B3LYP-D4/C-PCM run on H2O2-driven In–P bond oxidation involving H3O⁺ in aqueous medium for a cluster mimicking InP (In(OH)2(H2O)-PH2), microsolvated by 3 additional waters, 1 M etchant with its components preassociated, oxidation via a stepwise route (remark: this method missed its lab check; the metal has fewer neighbors than in many solids, so may react far more easily than its film; the metal may hold too few waters; ωB97M-V's barriers on metals are below measured ones) finished: free energy rise between the two structures that determine the ωB97M-V barrier (25 °C) = 79.8 kJ/mol
B3LYP-D4/C-PCM run on aqueous cleavage of the Si-N bond of SiCl(OH)2-NHSiH3 (a cluster model of nitride with leftover Cl) by two HF, 3 additional explicit water molecules, 1 M preassociated etchant, associative pathway (remark: this method missed its lab check; ωB97M-V's Si-N barriers are far below those from measured etch rates) finished: free energy rise between the two structures that determine the ωB97M-V barrier (25 °C) = 54.4 kJ/mol
B3LYP-D4/C-PCM run on rupture of the Si–O bond of the HSQ model compound SiH3–OSiH3 by the OH⁻ anion in aqueous media, 3 extra explicit H2O, [etchant] = 1 M, associative pathway (remark: this method missed its lab check) finished: free energy rise between the two structures that determine the ωB97M-V barrier (25 °C) = 43.7 kJ/mol
B3LYP-D4/C-PCM run on aqueous-phase reaction of HF plus H3O⁺ with the scandium silicate model cluster Sc(OH)2(H2O)–OSi(OH)3 that breaks the Sc–O bond, reactants plus 3 explicit H2O, preformed etchant complex conc. 1 M, incoming group attaches to the metal first (remark: this method missed its lab check; the metal has fewer neighbors than in many solids, so may react far more easily than its film; the metal may hold too few waters; ωB97M-V's barriers on metals are below measured ones; forms with a further bridge, which can be much lower, were left out) finished: free energy rise between the two structures that determine the ωB97M-V barrier (25 °C) = 57.2 kJ/mol
B3LYP-D4/C-PCM run on aqueous cleavage of the Si-N bond of the silicon oxynitride cluster model Si(OSiH3)(NH2)2-NHSiH3 by HF with H3PO4, 3 additional explicit water molecules, 1 M preassociated etchant, associative pathway (remark: this method missed its lab check; probably overstates the barrier, as another protonated group would leave first; another of the molecules may react from a side branch more easily; ωB97M-V's Si-N barriers are far below those from measured etch rates) finished: free energy rise between the two structures that determine the ωB97M-V barrier (25 °C) = 78.7 kJ/mol
B3LYP-D4/C-PCM run on the aqueous oxidation of the Ge-Si bond of GeH2(OH)-SiH3 (a cluster model of SiGe) by H2O2 with NH3, 3 further explicit waters, etchant at 1 mol/L, its parts already together, multistep oxidation (remark: this method missed its lab check; ωB97M-V's barriers for Ge and SiGe are far above those from measured etch rates) finished: free energy rise between the two structures that determine the ωB97M-V barrier (25 °C) = 54.6 kJ/mol
B3LYP-D4/C-PCM run on oxidation by aqueous H2O2 of the Si–Si bond in silicon modeled as a Si(SiH3)F2–SiH3 cluster, 1 mol/L etchant, direct one-step oxidation, no extra explicit H2O (remark: this method missed its lab check; a closed shell was kept, though an open one is lower) finished: free energy rise between the two structures that determine the ωB97M-V barrier (25 °C) = 111.9 kJ/mol
B3LYP-D4/C-PCM run on water-induced Y–O bond scission in aqueous Y(OH)2(H2O)-OY(OH)2(H2O) (a molecular model of Y2O3), 3 extra explicit H2O, pure water, hydrolysis reaction (remark: this method missed its lab check; the metal has fewer neighbors than in many solids, so may react far more easily than its film; the metal may hold too few waters; ωB97M-V's barriers on metals are below measured ones; forms with a further bridge, which can be much lower, were left out) finished: free energy rise between the two structures that determine the ωB97M-V barrier (25 °C) = 39.6 kJ/mol